the gas-phase reaction Ru(cyclo[CHCHCHCHN])(EtCp) + SiH(OSiH3)3 → RuH(cyclo[CHCHCHCHN]) + Si(OSiH3)3(cyclo[C(CH2CH3)CHCHCHCH]), second reactant: a molecular model of a hydride; surface modeled: silica by r2SCAN-D4//ωB97X-D3(BJ) (remark: not checked against measurements) -> H(TS) − ΣH(isolated starting reactants) at 298 K for step 1 of 2 on the singlet path 77.1 kJ mol⁻¹